{"compound": "Cr3PdB3", "space_group": "Cmcm", "method": "DFT (r2SCAN)", "bulk modulus [GPa]": 169}
{"compound": "Fe6NiPt5", "space_group": "Immm", "method": "DFT (r2SCAN)", "shear modulus [GPa]": 82.5, "Young's modulus [GPa]": 219, "Poisson ratio": 0.33, "density [g/cm³]": 14, "hydrostatic bulk modulus [GPa]": 212, "universal anisotropy index": 0.95}
{"compound": "HfTiCSb", "space_group": "P63mc", "method": "DFT (r2SCAN)", "resistivity times mean free path along worst axis [×10⁻¹⁶ Ω m²]": 17.3}
{"compound": "K4NaI5", "space_group": "R-3m", "method": "r2SCAN+rVV10", "volume [Å³/atom]": 40.8}
{"compound": "Ta2MoTe2S4", "space_group": "P3m1", "method": "hybrid DFT (HSE06)", "sizes of the largest moments within atomic spheres (Ta) [μB]": 0.37}
{"compound": "PdSe2 (palladium diselenide)", "space_group": "R-3m", "method": "r2SCAN+rVV10", "permittivity at 633 nm (ε1)": 0.12, "permittivity at 633 nm (ε2)": 26}
{"compound": "HfOS", "space_group": "P213", "method": "hybrid DFT (HSE06)", "calculated band gap [eV]": 4.01}
{"compound": "Cs3Y3PuO8", "space_group": "R-3m", "method": "r2SCAN+U", "mean Bader charge (Cs) [e]": 0.81, "mean Bader charge (Y) [e]": 2.19, "mean Bader charge (Pu) [e]": 2.35, "mean Bader charge (O) [e]": -1.42}